DFT results

When BH$_3$ adsorbed on Ir(111)-(2×2)-O with 0.25 ML O in fcc hollows (undissociated, 0.98 molecules/nm²) is calculated with RPBE (remark: at best metastable, as a reacted form is lower in r2SCAN+rVV10), the shortest bond from adsorbate B to surface Ir is 2.08 Å.